Simulation summary

[PBEsol] ordered Be2Hf0.25Ti0.75 (Fmmm): E_form = -0.1 eV per atom
[r²SCAN+rVV10] PtTa2Te5Se (Cm): E_form = -0.4 eV per atom
[LDA] V2CrC2 (Cmc21) (remark: doubtful: it includes the strain energy of another functional's geometry): E_form = -0.4 eV per atom
[SevenNet-l3i5 (machine-learned potential)] SrNiPdSi (strontium nickel palladium silicide) (R3m): E_form = -0.6 eV per atom
[SevenNet-l3i5 (machine-learned potential)] Sc3Ni2Ag3 (P-62m): E_form = -0.4 eV per atom
[rev-vdW-DF2] MoTiSnS6 (molybdenum titanium tin sulfide) (P3m1): E_form = -0.8 eV per atom
[PET-OMat-S (machine-learned potential)] BaScCuTe2Se (Cmc21): E_form = -1.2 eV per atom
[SevenNet-l3i5 (machine-learned potential)] Rh5Co (P-3m1): E_form = 0.0 eV per atom